{"formula": "the reaction RuO(tmm)* → RuO* + tmm* on Ru(10-11)", "case": "tmm: trimethylenemethane", "xc": "rev-vdW-DF2", "remark": "DFT didn't follow the whole path", "d(Ru–C) at the transition state for the bond being cleaved [Å]": 2.33, "TS imaginary mode frequency with a frozen slab (absolute value) [cm-1]": 129, "net adsorbate charge at the transition state from Bader analysis [e]": -1.04, "ZPVE correction to the forward barrier height [eV]": -0.03}